{"formula": "Ti4GeC2Sb", "sg": "#187", "xc": "r²SCAN", "ρλ along the worst axis [×10⁻¹⁶ Ω m²]": 25.2}
{"formula": "BaCa2Zn2", "sg": "Cmmm", "xc": "r²SCAN", "ρλ along the worst axis [×10⁻¹⁶ Ω m²]": 33.4}
{"formula": "Zn2NiPaO6", "sg": "C2/c", "xc": "r2SCAN+U", "ρλ along the worst axis [×10⁻¹⁶ Ω m²]": 756, "transport spin polarization [%]": 100}
{"formula": "Ba2PdAg3", "sg": "#69", "xc": "r²SCAN", "ρλ along the worst axis [×10⁻¹⁶ Ω m²]": 37.4}
{"formula": "V3FeRu2", "sg": "#123", "xc": "r²SCAN", "ρλ along the worst axis [×10⁻¹⁶ Ω m²]": 14.6, "transport spin polarization [%]": -15}
{"formula": "SrPdSnSb", "sg": "#63", "xc": "r2SCAN+rVV10", "ρλ along the worst axis [×10⁻¹⁶ Ω m²]": 34.8}
{"formula": "AsTeSe4", "sg": "#12", "xc": "r2SCAN+rVV10", "ρλ along the worst axis [×10⁻¹⁶ Ω m²]": 27.1}
{"formula": "Cr2GeTe6", "sg": "#162", "xc": "r2SCAN+rVV10", "ρλ along the worst axis [×10⁻¹⁶ Ω m²]": 33.6}
{"formula": "CaPdAg2", "sg": "Cmcm", "xc": "r²SCAN", "ρλ along the worst axis [×10⁻¹⁶ Ω m²]": 21.6}
{"formula": "Ba6ON2F3", "sg": "#12", "xc": "r²SCAN", "ρλ along the worst axis [×10⁻¹⁶ Ω m²]": 45.7}
{"formula": "Ca3Au7Si2", "sg": "#10", "xc": "r²SCAN", "ρλ along the worst axis [×10⁻¹⁶ Ω m²]": 28.0}
{"formula": "V5CrRu6", "sg": "#65", "xc": "r²SCAN", "ρλ along the worst axis [×10⁻¹⁶ Ω m²]": 13.8, "transport spin polarization [%]": -9}
{"formula": "Y2RhCu3", "sg": "#69", "xc": "r²SCAN", "ρλ along the worst axis [×10⁻¹⁶ Ω m²]": 19.2}
{"formula": "Cu8ZnIn3", "sg": "#160", "xc": "r²SCAN", "ρλ along the worst axis [×10⁻¹⁶ Ω m²]": 10.1}
{"formula": "Sr3Ge5", "sg": "Cmcm", "xc": "r²SCAN", "ρλ along the worst axis [×10⁻¹⁶ Ω m²]": 39.4}
{"formula": "Ta4C3", "sg": "#160", "xc": "r²SCAN", "ρλ along the worst axis [×10⁻¹⁶ Ω m²]": 60.0}
{"formula": "Pd3Ag2Ga8", "sg": "#10", "xc": "r²SCAN", "ρλ along the worst axis [×10⁻¹⁶ Ω m²]": 18.4}
{"formula": "ScPt5Al2", "sg": "#139", "xc": "r²SCAN", "ρλ along the worst axis [×10⁻¹⁶ Ω m²]": 25.1}
{"formula": "Hf4SnSb7", "sg": "Pm", "xc": "r²SCAN", "ρλ along the worst axis [×10⁻¹⁶ Ω m²]": 184}
{"formula": "MgAu5", "sg": "#189", "xc": "r²SCAN", "ρλ along the worst axis [×10⁻¹⁶ Ω m²]": 11.4}
{"formula": "BaAg2GaGe", "sg": "#129", "xc": "r²SCAN", "ρλ along the worst axis [×10⁻¹⁶ Ω m²]": 26.0}
{"formula": "Ca2Ir2InGe3", "sg": "#8", "xc": "r²SCAN", "ρλ along the worst axis [×10⁻¹⁶ Ω m²]": 28.0}
{"formula": "Pd3Au", "sg": "#139", "xc": "r²SCAN", "ρλ along the worst axis [×10⁻¹⁶ Ω m²]": 11.1, "transport spin polarization [%]": 1}
{"formula": "Lu2TlC", "sg": "#194", "xc": "r²SCAN", "ρλ along the worst axis [×10⁻¹⁶ Ω m²]": 317}